According to HSE06, the (010) surface of CsHIF7 [P-1] (15.5 Å film) has a CBM depth below vacuum of 2.6 eV. At the r²SCAN level, the (0 1 0) surface plane of double perovskite Sr<sub>2</sub>LuNbO<sub>6</sub> (thickness t = 5.8 Å) shows a CBM depth below vacuum of 1.4 eV. According to r²SCAN, a Rh<sub>Pt</sub> center (site 3 of 3) in a sheet of VPt<sub>3</sub>S<sub>2</sub>Se<sub>6</sub> (dopant: Rh, 11.1%) has a CBM depth below vacuum of 5.5 eV. At the vdW-DF-cx level, an isolated sheet of Hf<sub>3</sub>TiS<sub>3</sub>Se<sub>5</sub> [Pm, #6] (thickness 1 layer) shows a CBM depth below vacuum of 5.4 eV. At the PBEsol+D3(BJ) level, the (0 1 0) surface plane of Al<sub>2</sub>Si<sub>2</sub>O<sub>7</sub> [P2<sub>1</sub>/c, #14] (thickness t = 14.0 Å) shows a CBM depth below vacuum of 3.6 eV. At the r²SCAN+SOC level, the (11-20) surface plane of In<sub>3</sub>Al<sub>2</sub>N<sub>4</sub>As [R3m, #160] (thickness t = 7.0 Å) shows a CBM depth below vacuum of 4.5 eV. According to HSE06, the (11-20) surface plane of In<sub>3</sub>Al<sub>2</sub>PSb<sub>4</sub> [R3m, #160] (thickness t = 4.4 Å) has a CBM depth below vacuum of 3.5 eV. At the HSE06 level, the (010) surface of RbTlO [C2/m] (11.0 Å film) shows a CBM depth below vacuum of 1.5 eV. According to r²SCAN, the (11-20) surface plane of KHS [R3m, #160] (thickness t = 4.9 Å) has a CBM depth below vacuum of 1.4 eV. According to HSE06, the (1 0 0) surface plane of AcHO<sub>2</sub> [P2<sub>1</sub>, #4] (thickness t = 17.0 Å) has a CBM depth below vacuum of 1.0 eV. At the LDA level, a V<sub>Ga</sub><sup>×</sup> center (next to 1 In and 3 Te) in a sheet of In<sub>3</sub>Ga<sub>3</sub>STe<sub>5</sub> (simulation box of 60 atoms) (remark: doubtful) shows a CBM depth below vacuum of 5.2 eV. According to PBEsol, the (110) surface of Fr2Se [Fm-3m] (11.9 Å film) has a CBM depth below vacuum of 1.8 eV. At the PBEsol level, the (100) surface of RbAuS2 [Cmcm] (8.5 Å film) shows a CBM depth below vacuum of 4.0 eV. According to HSE06, an isolated sheet of Hf<sub>2</sub>SnSe<sub>6</sub> has a CBM depth below vacuum of 5.5 eV. At the PBEsol level, the (11-20) surface plane of CsTbS<sub>2</sub> [R-3m, #166] (thickness t = 4.1 Å) shows a CBM depth below vacuum of 3.5 eV. According to r²SCAN, a V<sub>S</sub><sup>×</sup> center (site 2 of 5) in a sheet of Sn<sub>4</sub>GeS<sub>5</sub>Se<sub>5</sub> (simulation box of 30 atoms) (remark: doubtful) has a CBM depth below vacuum of 5.2 eV.